Calculated properties

second transition state in the aqueous oxidation of the Ga-P bond of Ga(OH)2(H2O)-PH2 (a cluster model of GaP) by H2O2 with H3O⁺, 3 further explicit waters, etchant at 1 mol/L, its parts already together, multistep oxidation; at this point: H transfer | B3LYP-D4/C-PCM | r(Ga–P_leaving): 2.390 Å | abs(ν_imag): 685 cm-1
first transition state in the aqueous cleavage of the Ga-P bond of Ga(OH)2(H2O)-PH2 (a cluster model of GaP) by acid hydrolysis with H3O⁺, 6 further explicit waters, etchant at 1 mol/L, hydrolysis; at this point: 2 H transfers | B3LYP-D4/C-PCM | r(Ga–P_leaving): 2.352 Å | abs(ν_imag): 1110 cm-1
first intermediate on the reaction profile for Ga-P bond breaking in water with HF as the etchant (GaP represented by the Ga(OH)2(H2O)-PH2 cluster), 1 further explicit water, etchant at 1 mol/L, a path on which the metal first binds the new group; at this point: with the bond whole and a new group other than water on the metal | B3LYP-D4/C-PCM | r(Ga–P_leaving): 2.327 Å | length of the new Ga-F bond: 1.836 Å | angle θ between the newly formed bond and the bond to the leaving group (LG): 117 deg
the first transition state in the aqueous cleavage of the Ga-P bond of GaCl2(H2O)-PH2 (a cluster model of GaP) by HBr, 3 further explicit waters, etchant at 1 mol/L, its parts already together, a path on which the metal first binds the new group; at this point: H transfer | B3LYP-D4/C-PCM | r(Ga–P_leaving): 2.348 Å | abs(ν_imag): 1092 cm-1